Simulation summary

amorphous LaAlO3, reaction La-O + H2 → La-H + H-O of one molecule with one La-O bond, at one 2.4 Å bond picked for a low transition state, with the attacked La bonded to 7 O, and the leaving O to 1 Al and 2 La at angles of 102° and 125° to the bond, at the transition state by r2SCAN+rVV10 (remark: a learned potential made the glass) => distance between the attacked La and the leaving O 3.10 angstrom, distance from the molecule-derived attacking H to the attacked La site 2.54 angstrom, internuclear distance r between the attacking and transferred H atoms of the molecule 0.84 angstrom, distance between the leaving O and the transferred H 1.49 angstrom
the reaction N2H4* → NH2NH* + H* on Mo(110) precovered with 6.2 I per nm², 1.12 nm² cell by RPBE//rev-vdW-DF2 (remark: any barrier to entering the layer is left out) => transition-state energy relative to the gas-phase reactant 0.86 eV
pristine rutile SnO$_2$(110), etch step *Sn + *OH + HCl(g) → *Sn-Cl + H2O(g) (HCl turning OH into H2O; once the site has reacted with 1 HCl), in-plane cell area of 1.29 nm² by RPBE//r2SCAN+rVV10 (remark: not checked against measurements; a better way to the gas may need less; no saddle was found; sensitive to the slab's thickness) => largest forward energy span between any two states of the reaction profile, including desorption 1.38 eV
the reactant complex of the gas-phase protolysis AlH(CH3)2 + H2O2 → AlH(CH3)(OOH) + CH4, singlet by PBE0-D3(BJ)//ωB97X-D3(BJ) (remark: not checked against measurements) => H(298 K) − ΣH(free reactants, 298 K) -75.6 kJ/mol